| formula | space group | method | result |
|---|---|---|---|
| ordered CdS₀.₂Te₀.₂Se₀.₆ | Cm | r2SCAN | mean interatomic distance between tellurium and its 6 nearest neighbouring atoms 2.991 angstrom; mean interatomic distance between selenium and its 6 nearest neighbouring atoms 2.864 angstrom |
| Pb₃Sn₃TeSe₅ | Cm | PBEsol | mean interatomic distance between tellurium and its 6 nearest neighbouring atoms 3.121 angstrom; mean interatomic distance between selenium and its 6 nearest neighbouring atoms 3.026 angstrom |
| SnGe₅Se₃TeS₂ | Cm | PBEsol | mean interatomic distance between tellurium and its 6 nearest neighbouring atoms 2.909 angstrom; mean interatomic distance between sulfur and its 6 nearest neighbouring atoms 2.794 angstrom |
| ordered SrTe₀.₁S₀.₁Se₀.₈ | Cmmm | HSE06 | mean interatomic distance between tellurium and its 6 nearest neighbouring atoms 3.190 angstrom |
| SnPb₅SeTeS₄ | Pm | HSE06 | mean interatomic distance between tellurium and its 6 nearest neighbouring atoms 3.176 angstrom; mean interatomic distance between sulfur and its 6 nearest neighbouring atoms 3.052 angstrom |
| Pb₂GeTe₂Se | C2/c | PBEsol | mean interatomic distance between tellurium and its 6 nearest neighbouring atoms 3.118 angstrom; mean interatomic distance between selenium and its 6 nearest neighbouring atoms 3.010 angstrom |
| ordered MgPbTe₀.₅S₀.₅Se | P1̄ | HSE06 | mean interatomic distance between tellurium and its 6 nearest neighbouring atoms 3.004 angstrom |
| ordered Ba₀.₂Ca₀.₈Te₀.₆Se₀.₄ | Cm | HSE06 | mean interatomic distance between tellurium and its 6 nearest neighbouring atoms 3.219 angstrom; mean interatomic distance between selenium and its 6 nearest neighbouring atoms 3.119 angstrom |
| Sb6Te3Se | Pm | r2SCAN | mean interatomic distance between tellurium and its 6 nearest neighbouring atoms 3.274 angstrom; mean interatomic distance between selenium and its 6 nearest neighbouring atoms 3.210 angstrom |
| Mg₄TeSeCl₄ | C2/m | r2SCAN+D3(BJ) | mean interatomic distance between tellurium and its 6 nearest neighbouring atoms 2.822 angstrom; mean interatomic distance between selenium and its 6 nearest neighbouring atoms 2.748 angstrom |